Computed values

[PET-MAD-S 1.6 (machine-learned potential)] Ge2CSi5 in Pm: mixing energy relative to Ge3Si5 and C3Si5 in the Amm2 structure = 184.1 meV per atom